With HSE, we obtain for Ti4GeC2P in P-6m2 (in the unit cell of Hf4GeC2P) a calculated band gap of 0.00 eV.
Calculations on PtBa in P63/mmc with TPSS yield a calculated band gap of 0.00 eV.